tetragonal Hf-Pd-Au compound HfPd₂Au (space group P4/mmm, tetragonal), neutral Hf-on-Au antisite, pure-element reservoirs, 32-atom supercell
functional: r2SCAN+SOC
remark: doubtful: it includes the strain energy of another functional's geometry
defect formation enthalpy ΔHf: 0.63 eV

orthorhombic Pt₂B (platinum boride) (space group Fddd, orthorhombic), (010) face, film thickness 10.7 Å
functional: r2SCAN+SOC
remark: doubtful: it includes the strain energy of another functional's geometry
γ_surf: 1.54 J m-2

Mn4FeNi5 (space group P4/mmm), (101) surface, 10.7 Å film
functional: DFT-HSE06
calculated electronic band gap: 0.00 eV

Mg2ZnS2Se (space group Cmc21), (110) surface, 18.0 Å film
functional: HISS
remark: doubtful: it includes the strain energy of another functional's geometry
γ_surf: 0.49 J m-2

cubic ordered Hf₀.₇₅Zr₀.₂₅C (space group Pm3̄m, cubic), neutral C-site vacancy (next to 4 Hf and 2 Zr), supercell of 32 atoms
functional: mBEEF
electronic density of states near the Fermi level (within about 0.4 eV): 0.174 states/eV per atom

tetragonal CaZnPtGe₂ (calcium zinc platinum germanide) (space group I4̄m2, tetragonal), Ti on the Ca site, 1 out of 5
functional: PET-OMAD-S (machine-learned potential)
substitution energy: 2.01 eV

A15 AuTi₃, Zr on the Au site, 12.5% Zr doping
functional: DFT-r2SCAN
a-axis lattice constant: 5.112 angstrom
mean dopant-site bond length (CN = 12): 2.904 angstrom
relative variation of the volume per atom: 1.464 %

Y8CoAgAu (space group Cm)
functional: WC
electronic density of states near the Fermi level (within about 0.4 eV): 0.951 states/eV per atom